## Hf$_{4}$ZrS$_{10}$, substitutional As on the S site (AsS) (site 3 of 3) in a sheet, As doping level: 10%
PBEsol results
unit-cell parameter a: 6.220 angstrom
unit-cell edge length b: 17.87 angstrom
out-of-plane distance between the outermost atoms: 3.164 angstrom
mean dopant-site bond length (CN = 3): 2.677 angstrom
areal strain based on area per atom: -0.868 %

## Ge-IV, (110) facet, hydrogen-terminated film, 9.7 Å thick
LDA results
excess energy per unit surface area vs. the bulk and free H$_{2}$ molecules: 0.307 J/m^2

## PbSn$_{4}$SeTe$_{4}$ [I4mm, #107]
PET-MAD-S 1.6 (machine-learned potential) results
volume: 32 Å3/atom

## Bi$_{2}$Sb$_{2}$SSe$_{5}$ [Pm, #6]
PBE0@PBE results
calculated band gap E$_{g}$: 0.8 eV